First-principles data

r²SCAN on HSE06 geometries predicts that La on the Zr site neighboring Sr on the Hf site (La_{Zr}–Sr_{Hf}) in ZrHfO4 (#7) (polar orthorhombic phase, Hf and Zr in alternate (001) planes, charge 0, spin 1/2, about C1 symmetry, nucleus: O with 2 Zr at 2.14 to 2.20 Å, 1 Hf at 2.23 Å and 1 O at 2.26 Å, with the most spin) (remark: the defect's images may have set the spin's place; in a test radical the isotropic part was over 25% off the all-electron value) has an isotropic hyperfine parameter a for ¹⁷O of -79.7 MHz and an anisotropic ¹⁷O hyperfine coupling constant b (A∥ = a + 2b) of -78.3 MHz. DFT-HSE06 gives Ag on the Al site (Ag_{Al}) in sapphire (Al2O3) (charge 0, spin 1, about C3 symmetry, nucleus: O with 4 Al at 1.84 to 2.00 Å, 4.2 Å from the atom with the most spin, mean of 3 alike) an isotropic hyperfine parameter a for ¹⁷O of -2.61 MHz, an anisotropic ¹⁷O hyperfine coupling constant b (A∥ = a + 2b) of -1.11 MHz, an e²qQ/h for ¹⁷O of 2.20 MHz, a quadrupolar asymmetry parameter η_Q of 0.79, a net spin within the atom's Voronoi cell of 0.012 electrons and an integrated s spin density inside the atomic PAW sphere of 0.001 electrons. DFT-HSE06 predicts that Ga on the Zr site neighboring Hf on the Zr site (Ga_{Zr}–Hf_{Zr}) in monoclinic ZrO2 (charge 0, spin 1/2, about C1 symmetry, nucleus: O with 1 Ga at 2.17 Å and 2 Zr at 2.28 to 2.29 Å, with the most spin) (remark: a lower, rearranged state exists) has an isotropic hyperfine parameter a for ¹⁷O of -48.2 MHz, an anisotropic ¹⁷O hyperfine coupling constant b (A∥ = a + 2b) of -129 MHz, an e²qQ/h for ¹⁷O of -14.6 MHz, a quadrupolar asymmetry parameter η_Q of 0.26, a net spin within the atom's Voronoi cell of 0.892 electrons and an integrated s spin density inside the atomic PAW sphere of 0.013 electrons. PBEsol on HSE06 geometries predicts that Ca on the Ga site neighboring an O vacancy (Ca_{Ga}–V_{O}) in beta-Ga2O3 (charge +2, spin 1/2, on the Ga site with 4 O at a mean 1.84 Å and the O site with 3 Ga at a mean 1.91 Å, about C1 symmetry, nucleus: O with 2 Ga at 1.90 to 2.06 Å and 1 Ca at 2.34 Å, with the most spin) has an isotropic hyperfine parameter a for ¹⁷O of -28.2 MHz, an anisotropic ¹⁷O hyperfine coupling constant b (A∥ = a + 2b) of -88.5 MHz, an e²qQ/h for ¹⁷O of -7.07 MHz and a net spin within the atom's Voronoi cell of 0.590 electrons. DD-PBE0 on HSE06 geometries gives Si on the Hf site neighboring Si on the Hf site (Si_{Hf}–Si_{Hf}) in monoclinic HfO2 (#14) (charge +1, spin 1/2, about C1 symmetry, nucleus: O with 3 Hf at 2.06 to 2.18 Å, 2.56 Å from the atom with the most spin) an isotropic hyperfine parameter a for ¹⁷O of -5.07 MHz, an anisotropic ¹⁷O hyperfine coupling constant b (A∥ = a + 2b) of -2.40 MHz, an e²qQ/h for ¹⁷O of -1.02 MHz and a net spin within the atom's Voronoi cell of 0.012 electrons. DD-PBE0 on HSE06 geometries predicts that Cd on the Si site (Cd_{Si}) in low quartz (SiO2) (charge +1, spin 3/2, about C1 symmetry, nucleus: O with 2 Si at 1.61 to 1.63 Å, 5.04 Å from the atom with the most spin) (remark: a lower, rearranged state exists) has an isotropic hyperfine parameter a for ¹⁷O of -3.54 MHz, an anisotropic ¹⁷O hyperfine coupling constant b (A∥ = a + 2b) of -4.93 MHz, an e²qQ/h for ¹⁷O of -5.33 MHz and a net spin within the atom's Voronoi cell of 0.074 electrons. r²SCAN on HSE06 geometries predicts that Os on Mg's site in MgO (Fm-3m) (charge +3, spin 3/2, about Oh symmetry, nucleus: O with 6 Mg at 2.08 to 2.14 Å, 3.6 Å from the atom with the most spin, mean of 8 alike) (remark: in a test radical the isotropic part was over 25% off the all-electron value) has an isotropic hyperfine parameter a for ¹⁷O of -0.53 MHz and an anisotropic ¹⁷O hyperfine coupling constant b (A∥ = a + 2b) of -0.25 MHz. PBEsol on HSE06 geometries gives N on O's site next to N on O's site in cubic Y2O3 (Ia-3) (charge +1, spin 1/2, about C2 symmetry, nucleus: O with 4 Y at 2.21 to 2.34 Å, 3.07 Å from the atom with the most spin, mean of 2 alike) an isotropic hyperfine parameter a for ¹⁷O of 0.39 MHz, an anisotropic ¹⁷O hyperfine coupling constant b (A∥ = a + 2b) of -0.19 MHz, an e²qQ/h for ¹⁷O of 0.56 MHz and a net spin within the atom's Voronoi cell of -0.001 electrons.